crystal & case & functional & remark & result \\
\hline
Si(100)-p(2×2) (clean, buckled dimers) & surface Si atom (bonded to H and 3 Si; 0.3 Å below the adsorbate-free surface's top heavy atom) beside reacted MeSH (split into CH3S (on Si) and H (on Si)), coverage 0.85 per nm² & PBEsol ΔSCF on r2SCAN+rVV10 geometries & its lab check passed, but had no case like this; other products may be lower & BE(Si 2p3/2) relative to E$_{vac}$ of the surface prior to adsorption (single-line experimental calibration) 104.42 eV; Si 2p3/2 core-level shift with respect to the substrate line 0.08 eV \\
clean NiSi(010) slab (Miller indices referred to the Pnma cell with b shortest) & surface Si atom (bonded to 4 Ni and Si, and to Cl and Mo of the adsorbate; 0.1 Å above the adsorbate-free surface's top heavy atom) beside intact adsorbed MoO2Cl2, coverage 0.89 per nm² & r2SCAN ΔSCF on r2SCAN+rVV10 geometries & its lab check passed, but had no case like this; the thin slab distorts; the surface is metastable, as it has a lower form & binding energy E$_{b}$ of the silicon 2p3/2 level with respect to the Fermi energy after calibration to one experimental line 100.03 eV; Si 2p3/2 core-level shift with respect to the substrate line 0.47 eV; initial-state contribution to the Si 2p3/2 core-level shift relative to the substrate peak 0.34 eV; ΔBE_final(Si 2p3/2) vs. substrate peak 0.13 eV \\
SiO$_{2}$ (amorphous, Si-CH$_{3}$ coverage 4.1 nm⁻²) & surface Si atom (bonded to 4 O; 2.2 Å below the adsorbate-free surface's top heavy atom) beside reacted RuO4 (turned into CH3O4Ru (with CH3 from the slab, on Si)), coverage 0.69 per nm² & r2SCAN ΔSCF on r2SCAN+rVV10 geometries & its lab check passed, but had no case like this; one small patch, and a learned potential made the glass; other products may be lower & BE(Si 2p3/2) relative to E$_{vac}$ of the surface prior to adsorption (single-line experimental calibration) 108.03 eV; Si 2p3/2 core-level shift with respect to the substrate line -0.06 eV; initial-state contribution to the Si 2p3/2 core-level shift relative to the substrate peak -0.16 eV; ΔBE_final(Si 2p3/2) vs. substrate peak 0.10 eV \\
TiN(100) (clean surface) & Si atom (in C3H9Si; bonded to 3 C, and to N of the surface) of the adsorbed product of the step SiMe3(NMe2) → SiMe3* + NMe2*, coverage 0.86 per nm² & PBEsol ΔSCF on r2SCAN+rVV10 geometries & its lab check passed, but had no case like this; the product may have lower forms; the hole is probably overscreened in this small cell & binding energy E$_{b}$ of the silicon 2p3/2 level with respect to the Fermi energy after calibration to one experimental line 101.51 eV \\
Ir(111) with a quarter monolayer of O adsorbed at fcc hollows in a (2×2) pattern & Si atom (bonded to 3 Cl and Si; one of 2 alike) of intact adsorbed Si2Cl6, coverage 0.98 per nm² & RPBE ΔSCF on r2SCAN+rVV10 geometries & its lab check passed, but had no case like this; at best metastable, as a reacted form is lower & binding energy E$_{b}$ of the silicon 2p3/2 level with respect to the Fermi energy after calibration to one experimental line 102.43 eV \\
a-Si$_{3}$N$_{4}$ surface at coverages of 4.3 nm⁻² for NH$_{2}$ and 4.3 nm⁻² for NH & surface Si atom (bonded to 4 N, and to O of the adsorbate; 1.7 Å below the adsorbate-free surface's top heavy atom) beside intact adsorbed Hf(OMe)4, coverage 0.86 per nm² & PBEsol ΔSCF on r2SCAN+rVV10 geometries & its lab check passed, but had no case like this; one small patch, and a learned potential made the glass; the surface is metastable, as it has a lower form & BE(Si 2p3/2) relative to E$_{vac}$ of the surface prior to adsorption (single-line experimental calibration) 105.48 eV; Si 2p3/2 core-level shift with respect to the substrate line 0.37 eV \\
Si-terminated bare CoSi$_{2}$(111) surface (outermost trilayer Si-Co-Si) & surface Si atom (bonded to 3 Co and 2 Si, and to N of the adsorbate; level with the adsorbate-free surface's top heavy atom; one of 3 alike) beside intact adsorbed Ti(NMe2)4, coverage 0.91 per nm² & PBEsol ΔSCF on r2SCAN+rVV10 geometries & its lab check passed, but had no case like this & binding energy E$_{b}$ of the silicon 2p3/2 level with respect to the Fermi energy after calibration to one experimental line 99.56 eV; Si 2p3/2 core-level shift with respect to the substrate line -0.01 eV \\
bare C54-TiSi2(001) & surface Si atom (bonded to 2 Si and 4 Ti, and to Si of the adsorbate; level with the adsorbate-free surface's top heavy atom) beside intact adsorbed Si2H6, coverage 0.64 per nm² & PBEsol ΔSCF on r2SCAN+rVV10 geometries & its lab check passed, but had no case like this; the thin slab distorts; the surface is metastable, as it has a lower form; partly dissociated, with a bond stretched by over 18%; at best metastable, as a reacted form is lower & binding energy E$_{b}$ of the silicon 2p3/2 level with respect to the Fermi energy after calibration to one experimental line 99.23 eV; Si 2p3/2 core-level shift with respect to the substrate line 0.08 eV \\